First-principles data

ordered Hf₀.₂Zr₀.₈ (space group Immm, #71), -2% biaxial strain in the (010) plane by DFT (PBEsol) (remark: without LO-TO splitting) -> highest optical phonon frequency at Γ 173 cm-1